Computed values

At the rev-vdW-DF2 level, Hf(OiPr)4 adsorbed on bare Co(0001) (coverage 0.68 per nm², intact) shows a shortest bond from adsorbate Hf to surface Co of 2.65 Å.

According to LAK on r2SCAN geometries, an O atom (bonded to 3 In and 1 Zn; to 2 In and 2 Zn without the defect; 2.66 Å from the defect) at interstitial H (charge -1; as H on metal; nearest metals Zn at 1.7 Å, In at 1.8 Å, Zn at 2.9 Å, Ga at 3.2 Å and In at 3.4 Å) in InGaZnO4 quenched into the amorphous state at 270 K ps⁻¹ (remark: such values missed their lab check; a learned potential made the glass; usually not the lowest form at this charge; includes a lasting rearrangement of the glass) has a quadrupole coupling C_Q of ¹⁷O of -2.51 MHz.

At the rev-vdW-DF2 level, a vacancy of As in free-standing monolayer arsenene (buckled honeycomb) (remark: depends on the cell's size; such values missed their lab check) shows a transition level above valence band (+1/0) of 0.10 eV, a transition level below conduction band (+1/0) of 1.46 eV and a transition level relative to the vacuum level (+1/0) of -5.39 eV.

According to rev-vdW-DF2 with spin-orbit coupling, the ML SnSe2/ML Ga2Se3 vdW heterostructure (Ga2Se3 in the polar α-In2Se3 phase) (cells: 1×1 on 1×1, polar layer: strained to match, dipole toward SnSe2, fourfold side at the interface) (remark: not checked against measurements; rough, as the gap is nearly or fully closed) has a valence band offset (SnSe2's edge minus the polar layer's) of -0.654 eV, a valence band edge of SnSe2 relative to the vacuum below the polar layer of -6.875 eV, a conduction band offset (SnSe2's edge minus the polar layer's) of -1.144 eV and a conduction band edge of SnSe2 relative to the vacuum below the polar layer of -6.214 eV.

According to ωB97M-V//ωB97X-D3(BJ), the gas-phase dissociation PCl2(SMe)⁺ → PCl2 + SMe⁺ (remark: not checked against measurements) has a dissociation energy at 0 K of 2.90 eV.

According to ωB97M-V//ωB97X-D3(BJ), the gas-phase dissociation HfCp2Me2⁺ → HfCp2Me⁺ + CH3 (remark: not checked against measurements) has a dissociation energy at 0 K of 0.67 eV.

At the B3LYP-D4/C-PCM level, TS3 (Si(OSiH3)F2-OSiH3 + HF, Si–O cleavage path, SiO2 cluster model, aq.) (2 further explicit waters, etchant at 1 mol/L, associative path; at this point: Si-O breaks) shows a Si-O distance (bond to the leaving group) of 2.255 Å and a magnitude of the imaginary frequency of 152 cm-1.

According to r2SCAN+rVV10, the 180° domain boundary on (11-20) in wurtzite ZnO (armchair domain wall between opposite polarities, +3% biaxial strain transverse to the polar axis) (remark: not checked against measurements; small changes of the gap are unreliable) has a calculated band gap (of a single domain, on the supercell's k-mesh) of 1.24 eV, a calculated band gap (with the walls, on the supercell's k-mesh) of 1.23 eV, a valence band edge relative to a single domain's of 0.02 eV and a conduction band edge relative to a single domain's of 0.01 eV.

At the transition-state theory on r2SCAN+rVV10 level, the reaction aniline → NHPh* + H* (by N-H scission, with the H going to the surface's O) on W(110)-(2×1)-O (0.5 ML, threefold hollow sites) (1.13 nm² supercell, gas pressure 10 Pa) (remark: this method missed its lab check on sticking probabilities; with estimated vibrations) shows a log10 of the prefactor of the reaction from the adsorbed state in s⁻¹ (250 °C) of 12.6 and a log10 of the rate constant of the reaction from the adsorbed state in s⁻¹ (250 °C) of 5.2.

At the r²SCAN level, chlorine substituting for oxygen in amorphous indium gallium oxide with In:Ga = 1:1 (charge -1, as a chloride ion, with two electrons trapped near it, with Cl bonded to In at 2.45 Å, In at 2.47 Å, Ga at 2.67 Å, Ga at 2.67 Å) (remark: a learned potential made the glass) shows a highest harmonic wavenumber of the defect's atoms, with the host held of 309 cm-1 and a Bader charge of that Cl of -0.64 e.

According to r²SCAN, a freestanding nanowire (growth direction [111], diameter 1.31 nm) of Al3Sc (Pm-3m) (56 atoms per unit cell, composition Al42Sc14) has a density of states at the Fermi level of 0.337 states/(eV atom).

At the r2SCAN+rVV10 level, wurtzite ZnO with Ca on 8.33% of the cation sites ((0001) film at 0% biaxial strain, one quasi-random Zn44Ca4O48 cell) (remark: not checked against measurements) shows a lattice constant a of 3.271 Å and a lattice constant c of 5.208 Å.

At the binary-encounter-Bethe (BEB) theory on Hartree-Fock orbitals with an ωB97M-V threshold level, gaseous MoO2(OMe)2 (name: dimethoxodioxomolybdenum) (remark: not checked against measurements; Hartree-Fock's electronic state may differ from DFT's) shows a total electron-impact ionization cross section at 12 eV of 0.0808 Å², a total electron-impact ionization cross section at 15 eV of 0.726 Å², a total electron-impact ionization cross section at 20 eV of 3.12 Å², a total electron-impact ionization cross section at 30 eV of 7.67 Å², a total electron-impact ionization cross section at 50 eV of 12.1 Å² and a total electron-impact ionization cross section at 70 eV of 13.7 Å².

According to ωB97M-V without VV10//ωB97X-D3(BJ), gaseous SnMe (name: methyltin) has a dipole moment of 0.34 D.

According to LAK on r2SCAN geometries, Si3Ge (P-4m2) containing 1.5×10²¹ Al atoms/cm³ in place of 4.17% of the Si atoms (ordered alloy, periodic array of neutral dopants, site beside 2 Si and 2 Ge, at the undoped r2SCAN lattice, site symmetry mm2, no spin-orbit coupling) (remark: not checked against measurements; another form is close in energy, and other methods may prefer it) has a shift of the valence band edge on doping (aligned at the host's cores) of 0.197 eV, a spectral weight kept by the valence band edge of 93 %, a share of the valence band edge on Al of 4.3 %, a shift of the conduction band edge on doping (aligned at the host's cores) of 0.097 eV, a spectral weight kept by the conduction band edge of 98 % and a share of the conduction band edge on Al of 2.0 %.

According to r2SCAN+rVV10, a surface F atom (bonded to Ti; level with the surface's top heavy atom; one of 6 alike) of fluorinated rutile TiO2(110) slab with 5.2 singly coordinated and 5.2 bridge-bonded F atoms per nm² of surface (remark: one of several forms of this termination; the surface is metastable, as it has a lower form) has a bond length F-Ti of 1.76 Å.